r2SCAN predicts that Mg2Te3O8 (space group C2/c) has a cell volume per atom of 14.6 Å3/atom.

r2SCAN+rVV10 gives IrSbSe4 (space group P21/m) a magnetic moment of 0.00 Bohr magnetons per atom.

r2SCAN+rVV10 gives GdNa3I3Cl3 (space group R3) (remark: the magnetic order is undecided) a magnetic moment of 0.70 Bohr magnetons per atom.

r2SCAN with the RPA's correction predicts that InSc3 (space group Pm-3m) has an average vacancy-set energy with RPA correction of 1.79 eV.

r2SCAN predicts that Cu5Y (space group F-43m) has a magnetic moment of 0.00 Bohr magnetons per atom.

RPBE predicts that the (001) surface of TaV2W2Si10 (space group I4/mmm) (slab: large) has a hydrogen adsorption energy calculated with the RPBE functional of -0.66 eV, a nitrogen adsorption energy calculated with the RPBE functional of -1.00 eV and a RPBE adsorption energy difference E_ads(H) − E_ads(N) of 0.341 eV.

r2SCAN gives CsNbF6 (space group R-3) a D_calc of 3.89 g/cm^3 and an E_coh of 4.98 eV per atom.

r2SCAN+rVV10 predicts that HgRb2Se2 (space group Pbam) has a modulus of rigidity (G) of 8 GPa and a Young modulus of 21 GPa.

HSE06 gives 1:2 ordered perovskite Nb2NiBa3O9 a calculated minimum direct energy gap of 4.47 eV.

r2SCAN predicts that Mo9Cs2Te10 (space group R-3) has a modulus of rigidity (G) of 10 GPa and a Young modulus of 27 GPa.

r2SCAN gives ordered Zr0.5Ti0.5C(10-14) surface (space group R-3m) a surface energy γ of 1.67 J/m².

r2SCAN, against HSE06's band edges predicts that a substitutional manganese impurity at the aluminum site in yttrium aluminium monoclinic (Al2Y4O9) has a donor level below the CBM of 3.35 eV, an acceptor CTL w.r.t. VBM of 3.44 eV, a min(ET − EV, EC − ET) for the deepest defect level of 2.69 eV, a defect-related photoluminescence (PL) peak energy of 1.99 eV and a classical energy barrier to non-radiative capture at the defect of 0.73 eV.

RPBE gives Ga2Ti(116) surface (space group I41/amd) (remark: on (116), C next to Ga and Ti, O to Ti) a RPBE activation energy for CO2 dissociation from the gas phase of 0.333 eV.

r2SCAN+U predicts that TlSbF6 (space group R-3m) has a D_calc of 5.46 g/cm^3 and an energy relative to competing phases of 6 meV/atom.

r2SCAN, against HSE06's band edges gives a sodium interstitial defect in wolframite-type TaGaO4 (space group P2/c) a donor level below the CBM of 0.54 eV and a min(ET − EV, EC − ET) for the deepest defect level of 0.54 eV.

r2SCAN gives CoFe6Si(10-11) surface (space group R-3m) a surface energy γ of 2.39 J/m².